Hf-V-W compound Hf3V8W (space group P3m1)
functional: r2SCAN
Bader volume averaged over Hf sites: 15.5 Å^3
Bader volume averaged over V sites: 14.6 Å^3
Bader volume averaged over W sites: 23.1 Å^3

potassium gallium hydride KGaH2 (space group Pnma)
functional: r²SCAN shifted to the HSE06 gap
static refractive index n(0): 2.19
electronic part of the relative permittivity (εel): 4.80
refractive index at 589 nm: 2.67
zero-frequency electronic birefringence Δn(0): 0.671
birefringence value (Δn) at λ = 589 nm: 1.604
direct absorption edge (α = 1 μm⁻¹): 2.36 eV

titanium niobium carbide TiNb5C5 (space group C2/m)
functional: r2SCAN
unscreened Drude plasma energy: 3.62 eV
smallest principal value of unscreened ħω_p: 3.13 eV
lowest volume plasmon energy Ep: 22.81 eV
total solar absorptance of an opaque surface: 45 %
visible light transmittance of a 10 nm film: 22 %
hyperbolic window width: 0.00 eV

Ti4Se5S (space group C2/m)
functional: r2SCAN
dNN(Ti–S): 2.37 Å
dNN(Ti–Se): 2.53 Å

Cs2SiSe4 (space group C2/m)
functional: r²SCAN+rVV10 shifted to the HSE06 gap
index of refraction along b at a wavelength of 589 nm: 2.09
refractive index at 11° from [001] at a wavelength of 589 nm: 2.12
n (λ = 589 nm, E at 21° to a): 2.53

SrPu3V4O16 (space group P-4m2)
functional: r²SCAN+U
theoretical insulating-spin bandgap: 3.41 eV

TiSiS (space group P4/nmm)
functional: r2SCAN
NN Si–Si separation: 2.41 Å
dNN(Ti–S): 2.55 Å

rubidium chromium uranium oxide Rb2Cr2UO10 (space group P-1)
functional: r2SCAN
uranium 5f occupation number per atom: 2.6
mean energy of the filled uranium 5f states measured from the valence band edge: -1.61 eV
oxygen 2p occupation number per atom: 4.6
mean energy of the filled oxygen 2p states measured from the valence band edge: -2.01 eV

Ta3SeBr4Cl3 (space group P3m1)
functional: r²SCAN with spin–orbit coupling
valence-band spin splitting: 20 meV
α (VB spin splitting): 0.09 eV Å
SOC-induced conduction-band spin splitting: 9 meV
spin-splitting strength α in the conduction band: 0.10 eV Å

SnRb2Br2F4 (space group I4/mmm)
functional: r²SCAN+rVV10 shifted to the HSE06 gap
direct absorption edge (α = 1 μm⁻¹): 5.23 eV
theoretical onset–gap separation (E_onset − E_gap): 0.30 eV
direct absorption edge (α = 10 μm⁻¹): 5.76 eV
absorption coefficient at 589 nm from direct transitions: 0.00 per μm
ideal solar cell efficiency η (thickness L = 0.5 μm, direct absorption): 0.0 %

NbCu3Se2S2 (space group Cmm2)
functional: r2SCAN
average Bader charge of Cu: 0.42 e
average Bader charge of Nb: 1.63 e
average Bader charge of Se: -0.65 e
average Bader charge of S: -0.80 e

lithium iron hydride Li4FeH6 (space group R-3c)
functional: HSE06
theoretical smallest direct gap: 3.87 eV
theoretical Eg^SOC: 3.84 eV

C14H16CdN2O6S (space group C2/c)
functional: r²SCAN+rVV10 shifted to the HSE06 gap
direct absorption edge (α = 1 μm⁻¹): 3.59 eV
theoretical onset–gap separation (E_onset − E_gap): 0.08 eV
direct absorption edge (α = 10 μm⁻¹): 3.78 eV
absorption coefficient at 589 nm from direct transitions: 0.00 per μm
ideal solar cell efficiency η (thickness L = 0.5 μm, direct absorption): 0.9 %

Nb-W compound NbW (space group Cmmm)
functional: r2SCAN
density of states at the Fermi energy: 0.60 per eV per atom

C7H4IN (space group P2_1/c)
functional: r²SCAN+rVV10
principal EFG component Vzz at the N site: -7.99 ×10²¹ V/m²
ηQ(N): 0.11
N quadrupolar coupling constant CQ (absolute value): 3.95 MHz
highest N NQR frequency: 3.07 MHz
principal EFG component Vzz at the I site: 109 ×10²¹ V/m²
ηQ(I): 0.10

Sr-Mg-Ga-Sn compound Sr2Mg4GaSn3 (space group P-4m2)
functional: r2SCAN
Drude plasma energy ħΩ_p: 3.87 eV
square root of the mean-square Fermi velocity: 7.19 ×10⁵ m/s
ρ0λ product: 26.7 ×10⁻¹⁶ Ω m²
minimum plasma frequency: 1.00 eV
maximum plasma frequency: 4.68 eV
resistivity–mean free path product along the best axis: 18.5 ×10⁻¹⁶ Ω m²

CaLaMnNbO6 (space group Pc)
functional: r²SCAN+U
effective mass of electrons: 4.60 mₑ

Sc4GeC2Bi (space group P-6m2)
functional: r2SCAN
reflectance at 450 nm: 47 %
reflectance at 550 nm: 51 %
reflectance at 633 nm: 54 %
reflectance at 650 nm: 54 %

lithium holmium bismuth sulfide Li2HoBiS4 (space group P2/m)
functional: r2SCAN
hole band mass in a direction inclined at 14° to [001]: 0.22 mₑ
hole effective mass mh* at 14° from the (100) normal: 0.83 mₑ
hole mass along the b-axis: 1.1 mₑ

strontium rhodium germanide Sr2RhGe (space group R3m)
functional: r²SCAN+rVV10
L*: 73
CIELAB red-green coordinate a*: 6
CIELAB yellow-blue coordinate b*: -7
C*ab: 9

VSb3P6O24 (space group R3)
functional: r²SCAN+U
bulk modulus B: 71 GPa

BaPbTeO6 (space group P312)
functional: r²SCAN with spin–orbit coupling
r2SCAN gap with SOC: 2.38 eV

KNa2TlCl4 (space group P2/m)
functional: r²SCAN+rVV10 shifted to the HSE06 gap
index of refraction along b at a wavelength of 589 nm: 1.77
na(589 nm): 1.77
refractive index n for 589 nm light polarised normal to (001): 1.80

Nb6WMn (space group I4/mmm)
functional: r2SCAN
principal EFG component Vzz at the W site: -18.6 ×10²¹ V/m²
ηQ(W): 0.02

r-Al2Ti
functional: r2SCAN
mean imaginary part of the interband dielectric function from 800 to 2500 nm: 40

Zn3(AsO4)2 (space group P21/c)
functional: r2SCAN
electron DOS effective mass: 0.33 mₑ
effective conduction band density of states (300 K): 4.9e+18 cm⁻³
energy separation between the two lowest conduction bands: 1.71 eV
hole eff. mass: 8.6 mₑ
density of states effective mass of holes: 11 mₑ
valence band effective density of states Nv at 300 K: 9e+20 cm⁻³

Cs3Re3S4I4 (space group Fm-3m)
functional: r²SCAN shifted to the HSE06 gap with spin–orbit coupling
direct absorption edge (α = 10 μm⁻¹): 3.42 eV
absorption coefficient at 589 nm from direct transitions: 0.00 per μm
ideal solar cell efficiency η (thickness L = 0.5 μm, direct absorption): 3.8 %

nickel bismuth telluride Ni2BiTe (space group P-6m2)
functional: r2SCAN
unscreened Drude plasma energy: 5.04 eV
smallest principal value of unscreened ħω_p: 4.59 eV
lowest volume plasmon energy Ep: 16.85 eV
quasi-static Q_LSPR (−ε1/ε2) at 633 nm: 0.58
total solar absorptance of an opaque surface: 34 %
visible light transmittance of a 10 nm film: 31 %

Ta-Ru compound Ta5Ru (space group C2/m)
functional: r2SCAN
44 component of the elastic stiffness tensor in Voigt notation: 91.6 GPa
55 component of the elastic stiffness tensor in Voigt notation: 92.5 GPa
66 component of the elastic stiffness tensor in Voigt notation: 86.6 GPa
15 component of the elastic stiffness tensor in Voigt notation: 3.5 GPa
25 component of the elastic stiffness tensor in Voigt notation: -3.0 GPa
35 component of the elastic stiffness tensor in Voigt notation: 10.3 GPa

cesium plutonium oxide Cs2PuO5 (space group P4/mmm)
functional: HSE06
theoretical E_gap: 2.2 eV

thallium osmium chloride TlOsCl5 (space group P-1)
functional: r²SCAN+rVV10
electron DOS effective mass: 3.1 mₑ
effective conduction band density of states (300 K): 1.3e+20 cm⁻³
energy distance to the next-lowest conduction band with the same spin orientation: 0.09 eV
energy of the opposite-spin conduction band minimum above the CBM: 0.05 eV
hole eff. mass: 3.1 mₑ
density of states effective mass of holes: 4.2 mₑ

Sr-Ir-Zn compound Sr3Ir3Zn (space group Cmcm), Ir-193 Mossbauer data
functional: r2SCAN
⟨δ⟩ relative to Ir metal: 1.85 mm/s